DFT results

At the OFR2 level, CoPdNi6 in P-6m2 shows a total magnetic moment per atom of 0.74 Bohr magnetons per atom. At the GAM level, Hf5ZrMnZn5 in Imm2 shows a computed band-gap energy of 0.00 eV. According to HSE06, La2NiGaO6 in C2/m (ferromagnetic (010) sheets with alternating magnetization) has a computed band-gap energy of 1.84 eV. At the LDA level, Ba2MoAgO6 in C2/m shows a density of states within about 0.2 eV of the Fermi energy of 0.337 states/eV per atom. According to HSE06, Ba3MnBi2O9 in P-3m1 has a total magnetic moment per atom of 0.22 Bohr magnetons per atom. According to GGA-PBEsol, ordered W0.5Mo0.5O3 in R3m (-1.5% (0001) biaxial strain, out-of-plane dimension fixed) has an effective mass of electrons of 0.72 m_0. At the HSE06+BSE level, COTe in R3m (uniaxially strained by +2% along [11-20]) shows an exciton binding energy (lowest direct state) of 2.844 eV and a lowest dipole-allowed exciton energy of 3.316 eV. According to LDA, RhPt5 in P4/mmm has a computed band-gap energy of 0.00 eV.